Within HSE06, an AlGaAs2(100) (P-4m2) [zincblende (110)]/InGaP2(112) (P-4m2) [zincblende (110)] junction, fit 3 (remark: not checked against measurements) is found to have a valence-band edge of AlGaAs2 above that of InGaP2 of 0.14 eV and a conduction-band edge of AlGaAs2 above that of InGaP2 of 0.11 eV. P-3m1 BaMg2Sb2(0001) on Fddd Sc2S3(001) was studied in r2SCAN+rVV10 with HSE06 band edges, where its valence-band edge of BaMg2Sb2 above that of Sc2S3 equals 1.67 eV and its conduction-band edge of BaMg2Sb2 above that of Sc2S3 equals 0.91 eV. Ia-3d Y3Al5O12(110) on P-4m2 AlInAs2(112) [zincblende (110)] was studied in r2SCAN+rVV10 with HSE06 band edges, where its valence-band edge of Y3Al5O12 above that of AlInAs2 equals -3.55 eV and its conduction-band edge of Y3Al5O12 above that of AlInAs2 equals 1.30 eV. F-43m InP(110) on Ia-3 Dy2O3(110) was studied in r2SCAN+rVV10 with HSE06 band edges (remark: 4f levels left out), where its valence-band edge of InP above that of Dy2O3 equals 1.89 eV and its conduction-band edge of InP above that of Dy2O3 equals -2.22 eV.